compound & space group & method & net moment [μB per atom] \\
\hline
CdInAsTe & Pmn21 & r2SCAN meta-GGA & 0.00 \\